crystal; symmetry; method; volume [Å³/atom]
magnesium tin oxide Mg3Sn5O8; Cmm2, No. 35; r²SCAN+D3(BJ); 17
Hg3STe2; Cmc21, No. 36; Stillinger-Weber (force field); 31